DFT results

hafnium mononitride (space group Fm-3m), bound F–vacancy pair, with the vacancy on the Hf site,, F coordinated by 3 Hf and 4 N, vacancy formation energy included, F referenced to F2 gas and removed Hf to elemental Hf | PBEsol on rescaled r2SCAN geometries (remark: not checked against measurements) | energy of solution ΔE_sol (ZPE not included): 1.10 eV | heat of solution with the ZPE correction calculated in r2SCAN: 1.15 eV
zinc-blende InP (space group F-43m), Mn on In's site, charge -1, 5 unpaired electrons, no free-carrier scattering | HSE06 (partly with r2SCAN force constants) + T-matrix and Boltzmann transport (remark: the same calculation in r2SCAN missed its lab check on dopants that give free carriers; the defect's scattering is probably a little low; leaves out scattering by the defect's spin or reorientation; the change in the bonds probably reaches beyond the atoms calculated) | lattice thermal conductivity κL (300 K, 1e17 defects/cm³): 71.6 W/(m·K) | phonon heat conductivity for 1 × 10¹⁸ defects per cubic centimetre at 300 K: 70.9 W/(m·K) | phonon thermal conductivity at 300 K and a defect density of 1 × 10¹⁹ cm⁻³: 64.8 W/(m·K) | κ_latt(300 K) at a defect concentration of 1×10²⁰ cm⁻³: 40.4 W/(m·K) | lattice part of the thermal conductivity at 300 K with 1 × 10²¹ defects per cm³: 16.6 W/(m·K)